Calculated properties

rhombohedral Dy15AsO24 (No. 146) / HSEsol (remark: 4f moments left out) / magnetic moment 0.00 μB/atom
trigonal Ta2Ru4SnGe (No. 164) / r²SCAN / magnetic moment 0.00 μB/atom
monoclinic ZnTi2O2(AsO4)2 (No. 14) / r²SCAN+rVV10 / magnetic moment 0.00 μB/atom
Ni3InSnS2 (R-3m) / r²SCAN (remark: the magnetic order is undecided) / magnetic moment 0.04 μB/atom
orthorhombic HgZrO3 (No. 62) / r²SCAN / magnetic moment 0.00 μB/atom
EuHf17(CN2)9N17F (P3m1) / r²SCAN (remark: the magnetic order is undecided) / magnetic moment 0.11 μB/atom
parkerite-type Ni3Bi2S2 / r²SCAN+rVV10 / magnetic moment 0.00 μB/atom
Ra4CuAsS3 (P63/mmc) / r²SCAN / magnetic moment 0.00 μB/atom
cubic CoSc2O4 (No. 227) / r²SCAN+U+rVV10 / magnetic moment 0.00 μB/atom
monoclinic Gd12Ga4O23 (No. 6) / r²SCAN (remark: the magnetic order is undecided) / magnetic moment 0.72 μB/atom
trigonal Ni6Sc2O9 (No. 162) / r²SCAN+U / magnetic moment 0.00 μB/atom
LuWO5 (C2/c) / r²SCAN+U (remark: the magnetic order is undecided) / magnetic moment 0.14 μB/atom
Mg4Ni3Ga2O10 (C2) / HSE / magnetic moment 0.00 μB/atom
monoclinic LaGd5Al6O18 (No. 11) / r²SCAN (remark: the magnetic order is undecided) / magnetic moment 0.00 μB/atom
triclinic Sc6Hf2N7 (No. 2) / r²SCAN / magnetic moment 0.00 μB/atom
Ni3Pt2 (P4mm) / r²SCAN / magnetic moment 0.65 μB/atom
tetragonal TiPt2Cd (No. 123) / r²SCAN (remark: the magnetic order is undecided) / magnetic moment 0.00 μB/atom
rhombohedral Ba2BiNbO6 (No. 148) / HSE / magnetic moment 0.00 μB/atom
trigonal Ca4ThGe3 (No. 162) / r²SCAN / magnetic moment 0.00 μB/atom
rhombohedral Zr3InC2Sb (No. 160) / r²SCAN / magnetic moment 0.00 μB/atom
monoclinic LiGd2SiB3O10 (No. 7) / r²SCAN / magnetic moment 0.00 μB/atom
monoclinic Cd2InGaGe2N6 (No. 4) / r²SCAN / magnetic moment 0.00 μB/atom
rhombohedral TiTa4N5 (No. 166) / r²SCAN / magnetic moment 0.00 μB/atom
Pd2GaAlOs4As4Te6 (P-1) / r²SCAN+rVV10 / magnetic moment 0.00 μB/atom